According to MACE-MPA-0 (machine-learned potential), Na2SrCdCl6 in Fm-3m has an E_f of -1.72 eV/atom.
At the PBEsol+DMFT level, PdNO2Br6 in Cmmm (pressurized to 1.5 GPa) shows a max. long-lived d moment (PM state) of 0.023 μ_B, a largest instantaneous d-shell magnetic moment of 0.984 μ_B and a quasiparticle mass renormalization of 1.002.
According to HISS+SOC, RuPt3 in Pm-3m has a DOS near EF (about ±0.2 eV) of 0.814 states/eV per atom and an average Fermi velocity of 4.258 10⁵ m/s.
According to HSE06, AgAuSn in F-43m has a lowest ω_opt(Γ) (< 0 if imaginary) of 105.3 1/cm.
At the HISS+SOC level, W3Nb in Ama2 (remark: doubtful) shows a DOS near EF (about ±0.2 eV) of 0.577 states/eV per atom.
At the PET-OMat-S (machine-learned potential) level, TaV3P2 in I4mm shows a lowest ω_opt(Γ) (< 0 if imaginary) of 118.1 1/cm.
At the evGW0@r2SCAN level, HfSn3S8 in P-3m1 shows a computed band gap of 1.79 eV.
At the LDA level, Cd2MgSTe2 in I-4m2 shows a lowest ω_opt(Γ) (< 0 if imaginary) of 35.10 1/cm.